First-principles data

r2SCAN+rVV10 gives t-phase HfO2 (P42/nmc) with 12.5% Al (cation-site basis) and 3.12% compensating O vacancies (O-site basis) (film constrained in plane to the (111) net of the polar phase, biaxially strained by -2%, own lowest-energy orientation, alloy modeled by one Hf28Al4O62 SQS) (remark: not checked against measurements; the tetragonal cell is distorted, and is tetragonal only on average) an average high-frequency dielectric constant ε∞ of 4.48.